crystal; space group; functional; conduction-band effective mass [m0]
In4GaAl3As8; P-4m2; PBEsol; 0.04